Crystal & System & Functional & Mean in-plane Young's modulus of the sheet [N/m] \\
\hline
SnC & two-dimensional crystal & PET-OMat-S (machine-learned potential) & 92.32 \\